Computed values

Task: estimate the HSE06+D3 result for monoclinic Sr₂(O₂)F₂ (C2/m).
Answer: computed bandgap energy 5.20 eV